Computed values

[r²SCAN+SOC] AuCrS4 (P2/m): Cr orbital magnetic moment (spin quantization axis along b) = -0.010 μ_B, chromium orbital moment m_orb for the [1 0 −0.65] spin direction = -0.014 μ_B
[r2SCAN meta-GGA] Zr4PtSi (P4/mcc): resistivity–mean free path product along the worst axis = 36.7 ×10⁻¹⁶ Ω m²
[r²SCAN+SOC] Fe2NiAu (P4/mmm): magnetic anisotropy constant K = 2.64 MJ/m³, magneto-crystalline anisotropy energy E_MCA = 0.29 meV per magnetic atom, anisotropy field = 4.3 T, magnetic hardness parameter = 1.19, theoretical maximum energy product = 465 kJ/m³
[r2SCAN meta-GGA] Sr2AuO2F (R-3m): Vzz(Au) = -48.2 ×10²¹ V/m², asymmetry parameter η of the Au EFG tensor = 0.00
[r²SCAN+rVV10] monoclinic Ni3Sn4(001) on top of cubic ZnGa2O4(100): dipole-induced potential shift at the interface = -1.04 eV
[HSE06 hybrid DFT] TlFe2SnCl8 (P1): calculated lowest direct bandgap = 2.14 eV, calculated fundamental gap including spin–orbit effects = 2.11 eV
[r²SCAN+SOC] MgMnWO6 (P42nm): magnetic anisotropy constant K = -0.086 MJ/m³, magneto-crystalline anisotropy energy E_MCA = -0.050 meV per magnetic atom
[r2SCAN meta-GGA] KBiHg2F8 (Pmmm): Vzz(Hg) = 4.76 ×10²¹ V/m², asymmetry parameter η of the Hg EFG tensor = 0.97, abs(CQ) for Hg = 44.6 MHz, maximum mercury nuclear quadrupole resonance (NQR) frequency = 25.5 MHz
[r²SCAN with HSE06 band edges] YOF (Pnma), F vacancy, in the growth that favours it most (remark: further charges may be stable): defect formation energy ΔHD,q (q = 0, EF = EV) = 0.73 eV
[r²SCAN+rVV10 with HSE06 band edges] SbAsO4 (P21/m), Sn incorporated on the Sb sublattice (SnSb), at the chemical potential limit most favorable to the defect: defect formation energy ΔHD,q (q = +1, EF = EV) = 0.32 eV
[HSE06 hybrid DFT] Si, interstitial C paired with interstitial C (C_i–C_i) (remark: shallow levels aren't counted): q (only stable state) = 0 e
[HSE06+SOC] La2Ti2O5Se2 (C2/m), electrons: (S²σ/τ)_max at T = 300 K subject to abs(S) ≥ 100 μV/K = 5.0 ×10¹⁰ W/(m K² s)
[HSE06 hybrid DFT] Cd0.75Mn0.25Se (P63mc), random alloy: calculated Eg = 1.95 eV
[r2SCAN meta-GGA] AgAu4Zn3 (P4/mmm), 197Au Mössbauer spectrum: Au Mössbauer ΔEQ = 0.70 mm/s, Vzz(Au) = 5.99 ×10²¹ V/m², asymmetry parameter η of the Au EFG tensor = 0.82
[r2SCAN meta-GGA] RuIr2 (Immm): abs(CQ) for Ir = 14.3 MHz, maximum iridium nuclear quadrupole resonance (NQR) frequency = 7.26 MHz
[r2SCAN meta-GGA] Pu2RuPt3Si4 (P-4m2): Vzz(Ru) = -4.27 ×10²¹ V/m², asymmetry parameter η of the Ru EFG tensor = 0.13, abs(CQ) for Ru = 47.5 MHz
[r²SCAN+SOC] Fe2Co2Pt3 (Cmmm): magnetic anisotropy constant K = 4.49 MJ/m³, magneto-crystalline anisotropy energy E_MCA = 0.65 meV per magnetic atom, anisotropy field = 7.9 T, magnetic hardness parameter = 1.67, theoretical maximum energy product = 405 kJ/m³
[r²SCAN+U] Hg-1223 (Ba2Ca2Cu3HgO8): Vzz(Hg) = -79.1 ×10²¹ V/m², asymmetry parameter η of the Hg EFG tensor = 0.00, abs(CQ) for Hg = 740 MHz, maximum mercury nuclear quadrupole resonance (NQR) frequency = 370 MHz
[r2SCAN meta-GGA] BaPd2Au3 (P6/mmm), 197Au Mössbauer spectrum: Au Mössbauer ΔEQ = 3.06 mm/s, Vzz(Au) = 26.2 ×10²¹ V/m², asymmetry parameter η of the Au EFG tensor = 0.80
[DD-RSH-CAM] TiGeO4 (Cmmm), O vacancy (VO), Wyckoff position 4h (0.2, 0, 0.5) (remark: further charges may be stable): (+2/+1) charge transition level below the CBM = 0.29 eV, (+1/0) charge transition level below the CBM = 0.23 eV
[r²SCAN with HSE06 band edges] Ca2Zr3O8 (C2/m), Al incorporated on the Zr sublattice (AlZr), Wyckoff 2a (0, 0, 0), at the chemical potential limit that most favors the defect: formation energy with the Fermi level at midgap = 0.66 eV
[r²SCAN+U] Ba2MnTeO6 (Fm-3m): asymmetry parameter η of the Ba EFG tensor = 0.00, Vzz(Mn) = -0.01 ×10²¹ V/m²
[r²SCAN+rVV10 shifted to the HSE06 gap] Na3Pu2Cl8 (C2/m): photovoltaic efficiency limit of a 0.5 μm film from direct optical transitions = 10.0 %
[r²SCAN+rVV10] Fr4AuI3 (Cmmm): Vzz(Au) = -0.55 ×10²¹ V/m², asymmetry parameter η of the Au EFG tensor = 0.86, abs(CQ) for Au = 7.23 MHz, maximum gold nuclear quadrupole resonance (NQR) frequency = 4.04 MHz